Calculated properties

r2SCAN run on SrRhSi2 (Cmcm) finished: net magnetization = 0.0 μ_B/atom